Calculations on the lanthanum lutetium selenide LaLuSe3 (space group Cmcm) with r2SCAN+rVV10 yield a volume of 26.5 Å³/atom. Calculations on CuSiO2F2 (space group Cmcm) with r2SCAN+rVV10 yield a magnetic moment of 0.00 μB/atom. With r2SCAN, we obtain for the sodium iron phosphide Na2FeP (space group P4/nmm) a density of 2.55 g/cm³, a cohesive energy of 2.88 eV/atom and a states at Fermi level of 0.246 per eV per atom. Calculations on NiFe2O2F4 (space group C2/m) with r2SCAN+rVV10 yield a largest atomic moment of 3.79 μB, a magnetisation of 0.96 T and a lead of parallel spins over the best other order of -94 meV per magnetic atom. Calculations on Na2GeTeO6 (space group P-31c) with r2SCAN yield a shear modulus of 49 GPa and a Young's modulus of 126 GPa. Calculations on the cesium manganese vanadium sulfide Cs2Mn2VS4 (space group Ibam) with r2SCAN+rVV10 yield a formation energy of -1.28 eV/atom. With r2SCAN, we obtain for Eu4Sb2O (space group I4/mmm) a shear modulus of 31.4 GPa and a Young's modulus of 78 GPa. Calculations on Ga3V(OH)12 (space group P1) with r2SCAN+rVV10 (remark: the magnetic order is undecided) yield a largest atomic moment of 1.54 μB, a magnetisation of 0.12 T and a lead of parallel spins over the best other order of 0.0 meV per magnetic atom. Calculations on CrGeO4 (space group I4_1/a) with HSE06 yield a formation energy of -1.78 eV/atom. With r2SCAN+U, we obtain for LiAlCrVO7 (space group P1) a density of 3.43 g/cm³. Calculations on cotunnite-type CaH2 (space group Pnma) with r2SCAN+rVV10 yield a formation energy of -0.70 eV/atom. In experiments on CaH2 (Pnma), the formation enthalpy is -192.5 kJ/mol, or -0.66492 eV/atom (combustion or solution calorimetry). Calculations on the lithium chromium fluoride Li3CrF6 (space group P-31m) with r2SCAN+U yield a calculated band gap of 4.40 eV. Calculations on intermetallic Sr2MgIr3 (space group P6_3/mmc) with r2SCAN yield a magnetic moment of 0.00 μB/atom. Calculations on the lead cobalt tantalum oxide Pb2CoTaO6 (space group Fm-3m) with r2SCAN yield a density of 10.41 g/cm³ and a cohesive energy of 5.42 eV/atom. With PBE, we obtain for RhSbSe (space group P2_13) a magnetic moment of 0.00 μB/atom. Calculations on the calcium manganese nickel silicide Ca2MnNiSi2 (space group P4/nmm) with r2SCAN yield a volume of 19.5 Å³/atom. Calculations on CoBC4N4 (space group P42/mcm) with r2SCAN yield a formation energy of 0.13 eV/atom. With r2SCAN+rVV10, we obtain for HfAs2O6F2 (space group P-3) a magnetic moment of 0.00 μB/atom. Calculations on intermetallic Mn2CoPt (space group Fm-3m) with r2SCAN yield a volume of 13.4 Å³/atom. With r2SCAN, we obtain for HfNi4Ga3 (space group Im-3m) a shear modulus of 52 GPa and a Young's modulus of 141 GPa. With r2SCAN, we obtain for the protactinium uranium oxide PaUO5 (space group Pmma) a magnetic moment of 0.00 μB/atom. With PBEsol+DMFT at 600 K, paramagnetic, we obtain for FeVO3 (space group R-3) (double counting: following, kelvin: 600) a paramagnet's gap by DMFT of 0.3 eV and a paramagnet's largest lasting local moment along one axis by DMFT of 4.7 μB. With r2SCAN, we obtain for the calcium lead manganese oxide CaPbMnO4 (space group Aea2) a volume of 12.4 Å³/atom. Calculations on AgGaSeS (space group Cc) with PBE yield a density of 5.03 g/cm³, an energy above competing phases of 4 meV/atom and a cohesive energy of 3.19 eV/atom.